{"formula": "NbO₆Sr₂V", "sg": "C2/m, No. 12", "case": "spins ferromagnetic", "xc": "v2-sregTM", "net magnetic moment μ [μB per atom]": 0.2}
{"formula": "CrRh₁₂Zn₃", "sg": "P4/mmm, No. 123", "case": "on the lattice of CrPt12Zn3", "xc": "r2SCAN", "net magnetic moment μ [μB per atom]": 0.1}
{"formula": "Cr₂NiO₆Sc", "sg": "R3, No. 146", "case": "-3.6% uniaxial strain along [11-20]", "xc": "SOGGA", "net magnetic moment μ [μB per atom]": 0.3}
{"formula": "Fe7Co", "sg": "Pmmm", "xc": "PBEsol", "net magnetic moment μ [μB per atom]": 2.2}
{"formula": "Co₄GeMg₃", "sg": "P4/mmm, No. 123", "case": "at 10 GPa", "xc": "r2SCAN", "net magnetic moment μ [μB per atom]": 0.4}
{"formula": "O₇V₂Y₂", "sg": "Fd-3m, No. 227", "xc": "vdW-DF2", "net magnetic moment μ [μB per atom]": 0.2}
{"formula": "Al₂Mn₂Y", "sg": "I4/mmm, No. 139", "xc": "PBEsol", "remark": "not the ground state", "net magnetic moment μ [μB per atom]": 0.9}
{"formula": "double perovskite Ba₂CuO₆Os", "case": "-1.5% biaxial strain in the (001) plane", "xc": "r2SCAN", "net magnetic moment μ [μB per atom]": 0.2}
{"formula": "NiPdPt₁₀", "sg": "P2/m, No. 10", "xc": "r2SCAN+rVV10", "net magnetic moment μ [μB per atom]": 0.2}
{"formula": "CuV2O6", "sg": "P-1", "case": "-1% uniaxial strain along [001]", "xc": "PBEsol", "net magnetic moment μ [μB per atom]": 0.1}
{"formula": "GeLaMn", "sg": "Pmmn, No. 59", "case": "spins up-up-down-down", "xc": "HSE06", "net magnetic moment μ [μB per atom]": 0.1}
{"formula": "Se₃TeV₂", "sg": "R3m, No. 160", "xc": "rVV10", "net magnetic moment μ [μB per atom]": 0.3}